Computed values

| Compound | Space group | System | Theory | Remark | Result |
|---|---|---|---|---|---|
| NbSi$_3$C$_2$Ge$_2$ | Cm, #8 | - | GGA-PBEsol | - | density of states within about 0.2 eV of the Fermi level 0.193 states/eV per atom |
| GeSi$_2$C$_3$ | P3m1, #156 | - | DFT-LDA | - | density of states within about 0.2 eV of the Fermi level 0.157 states/eV per atom |
| Sr2HfRuO6 | P4/mmm | - | GGA-PBE | - | density of states within about 0.2 eV of the Fermi level 0.481 states/eV per atom |
| NiPd | P-6m2, #187 | (10-10) in-plane biaxial strain of +2.25% | DFT-LDA | - | density of states within about 0.2 eV of the Fermi level 2.009 states/eV per atom; mean Fermi velocity 2.161 10⁵ m/s; spin polarisation near the Fermi level -77.50 %; largest spin moment on one atom 0.791 μB |
| Sn$_4$AgAu$_3$ | R3, #146 | (0001) in-plane biaxial strain of -0.5% | GGA-PBE | - | density of states within about 0.2 eV of the Fermi level 0.454 states/eV per atom; energy relative to the unstrained cell 0.312 meV/atom; mean in-plane stress, positive in tension -0.317 GPa |
| Ag2In3 | C2/m | at 0.5 GPa | GGA-PBEsol | doubtful: the k-mesh, or the interpolation on it, may be too coarse | density of states within about 0.2 eV of the Fermi level 0.359 states/eV per atom |
| InScSe$_2$Te | - | freestanding sheet, lattice parameters set to ScAsSe$_2$Te values | GGA-PBE | - | density of states within about 0.2 eV of the Fermi level 0.168 states/eV per atom |
| NiPdPtFe | Pmmm, #47 | (010) in-plane biaxial strain of -1.5% | DFT-LDA | - | density of states within about 0.2 eV of the Fermi level 0.981 states/eV per atom; mean Fermi velocity 2.995 10⁵ m/s; spin polarisation near the Fermi level -54.93 %; largest spin moment on one atom 3.099 μB; energy relative to the unstrained cell 5.499 meV/atom; mean in-plane stress, positive in tension -4.669 GPa |
| δ-Ga$_3$Ni$_5$ | - | uniaxial ε_[100] = +3%, ε$_⊥$ = 0 | WC | - | density of states within about 0.2 eV of the Fermi level 0.483 states/eV per atom; energy relative to the unstrained cell 7.287 meV/atom; uniaxial stress, positive in tension 6.965 GPa |
| ordered NiGe$_{0.5}$Si$_{0.5}$ | P2$_1$, #4 | (001) in-plane biaxial strain of +0.5% | r²SCAN | - | density of states within about 0.2 eV of the Fermi level 0.333 states/eV per atom; energy relative to the unstrained cell 0.283 meV/atom; mean in-plane stress, positive in tension 0.757 GPa |
| NiPt$_3$Ge$_2$Si$_2$ | Pm, #6 | (001) in-plane biaxial strain of -1.5% | DFT-LDA | - | density of states within about 0.2 eV of the Fermi level 0.289 states/eV per atom |
| Cu$_2$La | P6/mmm, #191 | - | GGA-PBEsol | - | density of states within about 0.2 eV of the Fermi level 0.606 states/eV per atom; mean Fermi velocity 5.443 10⁵ m/s; Drude plasma energy (mean over directions) 5.239 eV; Drude plasma energy (in the basal plane) 5.656 eV; Drude plasma energy (along c) 4.284 eV; resistivity times mean free path, ρλ (mean over directions) 11.01 10⁻¹⁶ Ω m² |